{"formula": "β-Si3N4(0001) with 6.0 × 10¹⁴ cm⁻² OH and 6.0 × 10¹⁴ cm⁻² NH", "case": "reaction O-H* + HfCp2Cl2 → O-Hf(C5H5)2Cl* + HCl (HfCp2Cl2 = dichlorobis(cyclopentadienyl)hafnium), 1.50 nm² cell, gas at 10 Pa", "xc": "transition-state theory on ωB97M-V//r2SCAN+rVV10", "remark": "not checked against measurements; the slab has a lower form", "E_a for desorption of the gaseous product (Arrhenius, 250 °C) [eV]": 0.25, "log10(k_des/s⁻¹) of the gaseous product at 250 °C": 12.7}
{"formula": "pristine m-WO3(001)", "case": "ordered monolayer of the alcohol C8H18O (R-OH → RO* + H*, R = octyl, H* on a surface anion), 3.69 molecules per nm², 2 per cell", "xc": "rev-vdW-DF2", "remark": "not checked against measurements; protons moved, so the layer isn't quite the equation's product", "grafting energy per molecule from the vapour onto the ungrafted surface (favourable when negative) [eV]": -1.78, "SAM formation energy per area vs the unfunctionalized surface and gas-phase precursor (favorable when negative) [eV/nm²]": -6.6}
{"formula": "amorphous SiO2 with 4.1×10¹⁴ OH/cm²", "case": "bis(cyclopentadienyl)dimethylhafnium adsorbed on a full inhibitor layer of (dimethylamino)trimethylsilane (bound by SiMe3(NMe2) + H* → SiC3H9* + C2H7N; 2.8 per nm²), less one molecule per cell,, 1.45 nm² cell", "xc": "ωB97M-V//r2SCAN+rVV10", "remark": "not checked against measurements; one patch of a glass that a learned potential made; the slab has a lower form", "energy change on adsorption of the intact molecule (negative if bound) [eV]": -0.89}
{"formula": "aqueous conversion of [Sc(H2PO4)(H2O)5]²⁺ (octahedral, singlet, ligand bound by 1 phosphoryl O, protonated at phosphoryl O ×2) to [Sc(H2PO4)(H2O)7]²⁺ (square antiprismatic, singlet, ligand bound by 1 phosphoryl O, protonated at phosphoryl O ×2)", "case": "balanced by liquid water; ligand, in any protonation state: phosphate", "xc": "ωB97M-V/SMD//B3LYP-D4 with 12 explicit outer waters and a learned potential's vibrations", "remark": "not checked against measurements; unsure by about 10 kJ/mol", "Gibbs energy change under standard-state conditions at 25 °C [kJ mol⁻¹]": 2.0}
{"formula": "reaction [ScCl3]2(g) → 2 ScCl3(s)", "xc": "optB88-vdW//rev-vdW-DF2", "remark": "this method missed its lab check, putting depositions too far uphill", "ΔE_elec of reaction [eV]": -3.13, "free energy change of the reaction at 200 °C, 1 bar of each gas [eV]": -1.88, "free energy change of the reaction at 300 °C, 1 bar of each gas [eV]": -1.63, "free energy change of the reaction at 400 °C, 1 bar of each gas [eV]": -1.39}
{"formula": "CH2OH* → HCHO* + H* on the Si-terminated Mo5Si3(110) surface", "xc": "RPBE//rev-vdW-DF2", "E_a from the adsorbed reactant [eV]": 0.63}
{"formula": "amorphous oxide of In and Zn in the atomic ratio 5:1", "case": "In atom (bonded to 5 O and 1 H; to 6 O without the defect; 2.03 Å from the defect) at an O vacancy holding one H (charge +1; as H on metal; the missing O was bonded to 4 In; nearest metals In at 2.0 Å, In at 2.2 Å, In at 2.8 Å, In at 3.0 Å and In at 3.6 Å)", "xc": "r²SCAN", "remark": "not checked against measurements; a learned potential made the glass; without the cell's charged background, about 0.2 eV higher per unit of positive charge; with the core hole its sign may differ", "initial-state ΔBE(In 1s) vs. the In mean in the defect-free film [eV]": 0.14, "In 1s binding energy shift in the initial-state approximation, relative to the same atom without the defect [eV]": 0.32}
{"formula": "dissociation of adsorbed cyclo[C(CHC)CHCCHCHCH] into cyclo[C(CHC)CCCHCHCH]* and H* on Ru(10-11)", "xc": "harmonic transition-state theory on RPBE//rev-vdW-DF2", "lg(k_fwd/s⁻¹) at 200 °C": 7.3, "lg(k_fwd/s⁻¹) at 300 °C": 8.4, "lg(k_fwd/s⁻¹) at 400 °C": 9.1, "base-10 logarithm of the per-site reverse rate constant in s⁻¹ at 300 °C and unit coverages": 5.9}
{"formula": "the gas-phase dissociative ionization e⁻ + GeMe3(acac) → GeMe3⁺ + acac + 2 e⁻", "case": "acac: acetylacetonato", "xc": "ωB97M-V//ωB97X-D3(BJ)", "remark": "not checked against measurements", "thermodynamic threshold energy at 0 K [eV]": 9.60}
{"formula": "Li-atom interstitial in amorphous SiCN:H film material with hydrogen concentration of 39 at.%", "case": "charge +1, mean over cells", "xc": "HSE06 on r2SCAN geometries", "remark": "not checked against measurements; the glass is a bond-switching model", "activation barrier for moving 10 Å from the ground-state site [eV]": 1.14}
{"formula": "monoclinic P21/c ZrO2 doped with 3.12% Ti on the cation sites", "case": "stress-free, one quasi-random Zr31TiO64 cell", "xc": "r²SCAN", "remark": "not checked against measurements", "min(a_pc, b_pc, c_pc) [Å]": 5.144, "intermediate pseudocubic lattice parameter [Å]": 5.214, "longest edge of the pseudocubic cell [Å]": 5.326}
{"formula": "amorphous indium gallium zinc oxide with an atomic ratio of In:Ga:Zn = 1:1:2", "case": "O atom (bonded to 2 Ga and 1 Zn; to 1 In, 2 Ga and 1 Zn without the defect; 3.93 Å from the defect) at interstitial H (charge +1; as a hydroxyl; nearest metals Ga at 2.3 Å, Zn at 2.4 Å, Ga at 2.7 Å, Zn at 2.9 Å and Ga at 3.6 Å)", "xc": "r²SCAN", "remark": "such values missed their lab check; a learned potential made the glass; the sign means little, as η is near 1", "NQCC C_Q for ¹⁷O [MHz]": 4.25, "asymmetry parameter η of the electric field gradient tensor": 1}